DFT results

r2SCAN run on ordered Hf0.875Zr0.125O2 in P1, #1 finished: Zr-site Vzz = 4.39 ×10²¹ V/m², ηQ(Zr) = 0.97, magnitude of the Zr quadrupole coupling constant = 18.7 MHz, highest Zr NQR frequency = 4.96 MHz
r2SCAN run on In7AuBa2 in P-4m2, #115 finished: Ba-site Vzz = -2.71 ×10²¹ V/m², ηQ(Ba) = 0.69, magnitude of the Ba quadrupole coupling constant = 15.5 MHz, highest Ba NQR frequency = 8.33 MHz
r2SCAN run on Pd4BaB in Pnma, #62 finished: shear modulus μ = 39.9 GPa, elastic modulus (E) = 106 GPa, Poisson coefficient = 0.33, density ρ = 9.12 g cm⁻³, bulk modulus (K) = 105 GPa, A^U = 0.23
r2SCAN+rVV10 run on Co2RuTa4Se12 in C2/m finished: magnetic moment on the ruthenium atom = 1.01 μB
r2SCAN run on In2AuSr3Ba3 in P-62m, #189 finished: slope of ln(magnetic moment) vs. ln(volume) = 1.00, bulk modulus (K) = 19.8 GPa
r2SCAN run on Pt3CoLa2As4 in P-4m2, #115 (remark: metallic, and in good metals electrons carry most of the heat) finished: bulk modulus divided by modulus of rigidity = 2.56, longitudinal sound velocity vL = 4.30 km s⁻¹, shear sound velocity = 2.18 km s⁻¹, average acoustic velocity = 2.44 km s⁻¹, Debye temperature = 271 K, minimum lattice contribution to the thermal conductivity = 0.67 W m-1 K-1
r2SCAN run on YRuGe2 in P21/m (remark: metallic, and in good metals electrons carry most of the heat) finished: bulk modulus divided by modulus of rigidity = 3.03, longitudinal sound velocity vL = 4.86 km s⁻¹, shear sound velocity = 2.32 km s⁻¹, average acoustic velocity = 2.61 km s⁻¹, Debye temperature = 290 K, minimum lattice contribution to the thermal conductivity = 0.74 W m-1 K-1
r2SCAN run on ordered Hf1.5Ti0.5Rh in P4/mmm, #123 finished: volume = 18.0 A^3/atom
r2SCAN shifted to the HSE06 gap run on TlSiF5 in Imm2, #44 finished: n∞ = 1.47, optical permittivity ε_opt = 2.16, n at 589 nm = 1.48, static electronic birefringence = 0.006, optical birefringence at 589 nm = 0.006, Abbe number = 48
r2SCAN shifted to the HSE06 gap run on TiRhCoSe4 in Cm, #8 finished: computed absorption onset relative to the band gap = 0.16 eV, absorption threshold for vertical transitions at α = 10 μm⁻¹ = 1.06 eV, α at 589 nm (direct transitions only) = 50 per μm, ideal solar conversion efficiency of a 0.5 micron thick PV cell without phonon-assisted absorption = 17.8 %
HSE06 run on Ba2NCl in R3m, #160 finished: computed direct gap Eg^dir = 2.28 eV, computed band gap including spin-orbit coupling = 2.26 eV
r2SCAN run on In5Zr4Sc in P4/mmm, #123 finished: 3d-projected local density of states at the Fermi level per eV per scandium atom = 0.81, 4d-projected local density of states at the Fermi level per eV per zirconium atom = 0.90, 5s-projected local density of states at the Fermi level per eV per indium atom = 0.025, 5p-projected local density of states at the Fermi level per eV per indium atom = 0.19
r2SCAN run on Sc4CSb2N in P-3m1 finished: ε″ (interband, 3 eV) = 9.2, ε″ (interband, 5 eV) = 8.3
r2SCAN run on AuPtTi2 in P4/mmm, #123 finished: shear modulus μ = 75.5 GPa, elastic modulus (E) = 198 GPa, Poisson coefficient = 0.31, density ρ = 12.6 g cm⁻³, bulk modulus (K) = 176 GPa, A^U = 0.70
r2SCAN+rVV10 run on chromium thiobromide in Pmmn, #59 finished: minimum chromium–sulfur bond distance d_min = 2.39 Å, minimum chromium–bromine bond distance d_min = 2.50 Å
r2SCAN run on SnAg4Sr2Ge3 in P-4m2, #115 finished: enthalpy of formation = -0.29 eV atom⁻¹